Computed values

Na₂ZrBr₆ (R3̄, #148) | r²SCAN+rVV10 | Na-site V_zz 0.136 ×10²¹ V/m² | Na quadrupolar asymmetry parameter η_Q 0.00 | magnitude of C_Q(Na) 0.342 MHz | Na NQR frequency ν_NQR (highest line) 0.171 MHz | Zr-site V_zz -0.135 ×10²¹ V/m² | Zr quadrupolar asymmetry parameter η_Q 0.00
Zn₆GaAl₅ (Cmmm, #65) | r²SCAN | C44 13.0 GPa | C55 13.5 GPa | C66 22.5 GPa